First-principles data

* ThSc<sub>3</sub>As<sub>4</sub> (Pm-3m), Sn<sub>As</sub> (next to 6 Sc), dopant: Sn, 25%: GGA-PBEsol DOS within ~0.4 eV of E<sub>F</sub> 0.314 states/eV per atom
* TeSe<sub>3</sub> (Im-3m): PET-OMAD-S (machine-learned potential) bulk modulus 74 GPa
* niobium monoarsenide (I4<sub>1</sub>md), (110) slab, film thickness 6.1 Å: optB88-vdW WF 4.1 eV
* In<sub>3</sub>PAsSb (Imm2), (010) slab, film thickness 8.7 Å: PW91 conduction band minimum below the vacuum level 4.0 eV
* Cs4Sn3PbBr12 (Im-3m): GGA-PBEsol formation energy per atom -1.4 eV/atom
* ZrO2 (Pnma), N substituting for O (3-fold site), 12.5% N: GGA-PBEsol (remark: doubtful) highest spin moment of any atom 0.497 μ_B
* cadmium(II) telluride, (110) slab, film thickness 9.4 Å: PBE+D3(BJ) VBM depth below vacuum 5.3 eV; vs measured: ionisation energy = 5.78 eV ((110) face, photothreshold)
* ZrNb2CN2 (I4/mmm), (001) surface, 6.7 Å film: GGA-PBEsol DOS within ~0.2 eV of E<sub>F</sub> 0.328 states/eV per atom
* PtAsBr (P3m1), nanosheet, 4L: PBE+D3(BJ) average nearest-neighbor distance 2.550 angstrom, thickness between the outermost atoms 20.70 angstrom, average layer spacing d<sub>avg</sub> 5.884 angstrom
* Sc<sub>2</sub>Ge<sub>2</sub>S<sub>5</sub> (P-3m1), nanosheet, thickness 1 layer: rev-vdW-DF2 cleavage energy 0.3 J m⁻²
* W<sub>2</sub>MoGeSi<sub>5</sub> (Cm), (010) slab, film thickness 9.2 Å: GGA-PBE DOS within ~0.2 eV of E<sub>F</sub> 0.564 states/eV per atom
* PbSnSSe (R3m), (11-20) surface, 6.3 Å film: HSE06@PBE VBM depth below vacuum 4.5 eV
* triclinic Ga3AlTeSeS2 (P1): GGA-PBEsol hole effective mass m<sub>h</sub>* harmonically averaged over directions 0.723 m₀, E<sub>mix</sub> (ref. Al<sub>4</sub>TeSeS<sub>2</sub> and Ga<sub>4</sub>TeSeS<sub>2</sub>, both Pm) -12.47 meV/atom
* Te<sub>5</sub>Se (P2), (100) slab, film thickness 5.8 Å: HSE06@PBE VBM depth below vacuum 5.7 eV
* boron monoarsenide (P6<sub>3</sub>/mmc): rev-vdW-DF2 cell parameter a 3.389 angstrom, c-axis length 7.324 angstrom, calculated density 3.909 g cm⁻³, average nearest-neighbor distance 1.957 angstrom, average layer spacing d<sub>avg</sub> 3.662 angstrom; vs measured: BAs (F-43m): density = 5.22 g/cm³
* KNaTe (Pnma): HSE06@PBE computed smallest direct gap 2.764 eV
* PdNi<sub>2</sub> (I4/mmm), (101) slab, film thickness 12.9 Å: MEAM (force field) surface energy γ 1.8 J m⁻²
* TlInP2 (Cm), Ge substituting for P (next to 1 In and 3 Tl), under -2% of biaxial strain in the (11-20) plane ({110} on the underlying cubic axes), 25% Ge: GGA-PBE cell parameter a 7.245 angstrom, lattice parameter b 4.369 angstrom, c-axis length 7.243 angstrom, mean distance between the dopant and its 4 nearest neighbours 2.647 angstrom, relative variation of the volume per atom 0.948 %
* AlGa<sub>7</sub>As<sub>4</sub>Sb<sub>4</sub> (P3m1): HSE computed energy band gap 0.0 eV
* ordered Si<sub>0.5</sub>Ge<sub>2.5</sub>N<sub>4</sub> (Cc), V<sub>N</sub><sup>0</sup> (site 2 of 8), 28 atoms per supercell, pure elements as reference: DFT-LDA (remark: doubtful: it includes the strain energy of another functional's geometry) formation energy E<sub>f</sub> 4.3 eV
* Tl3VSe3S (R3m): DFT-LDA computed energy band gap 1.4 eV
* Ti2CSn MAX phase (P63/mmc), (11-20) surface, 6.3 Å film: GGA-PBE surface energy γ 2.0 J m⁻²
* WMo<sub>3</sub>Se<sub>3</sub>Te<sub>5</sub> (P3m1), Bi<sub>Te</sub> (site 1 of 5), on 1 of 15 sublattice sites: optB88-vdW energy of substitution 1.5 eV
* TiSi2-type RuAl<sub>2</sub>, Cd<sub>Al</sub>, on 1 of 16 sublattice sites: WC (remark: doubtful: it includes the strain energy of another functional's geometry) energy of substitution 2.2 eV